DFT results

Compound	System	Functional	Remark	Potential energy change ΔE_pot from the resting slab and far-off projectile [eV]
clean W(110) surface	one impact of a neutral 25 eV F atom, incident along the normal, on a line that passes 0.87 Å from W at the top and 0.84 Å from W 2.1 Å below the top, slab at 0 K, at the moment of the greatest force on the projectile	PBEsol on r2SCAN geometries	not checked against measurements; one trajectory, not a mean	11.99
clean monoclinic HfO2(-111) surface	one impact of a neutral 5 eV F atom, incident along the normal, on a line that passes 0.80 Å from O 1.2 Å below the top and 1.59 Å from Hf 1.2 Å below the top, slab at 0 K, at the moment of the greatest force on the projectile	PBEsol on r2SCAN geometries	not checked against measurements; one trajectory, not a mean	1.45
clean Si(100) surface with the p(2×2) buckled-dimer reconstruction	one impact of a neutral 25 eV Ar atom, incident along the normal, aimed at a point 0.1 Å from the middle of the widest gap between the top atoms, on a line that passes 2.00 Å from Si 1.4 Å below the top and 0.10 Å from Si 2.7 Å below the top, slab at 0 K, at the moment of the greatest force on the projectile	RPBE on r2SCAN geometries	not checked against measurements; one trajectory, not a mean	13.96
bare Pt(111)	one impact of a neutral 6.8 eV Xe atom, incident at 30° from the normal, on a line that passes 1.53 Å from Pt at the top and 1.72 Å from Pt at the top, slab at 0 K, at the moment of the greatest force on the projectile	RPBE on r2SCAN geometries	not checked against measurements; one trajectory, not a mean	3.76
rearranged form of amorphous SiO2 with F	one impact of a neutral 5 eV F atom, incident along the normal, aimed at a point 0.1 Å from the highest Si atom, on a line that passes 0.89 Å from F 0.8 Å above the top and 0.10 Å from Si 0.4 Å below the top, slab at 0 K, at the moment of the greatest force on the projectile	r2SCAN+rVV10 on r2SCAN geometries	not checked against measurements; one trajectory, not a mean; a learned potential made the glass	1.64
monolayer MoS2	one impact of a neutral 15 eV Ar atom, incident along the normal, aimed at a point 0.1 Å from the highest atom, which is S, on a line that passes 0.10 Å from S at the top and 1.73 Å from Mo 1.6 Å below the top, slab at 0 K, at the moment of the greatest force on the projectile	r2SCAN	not checked against measurements; one trajectory, not a mean	7.57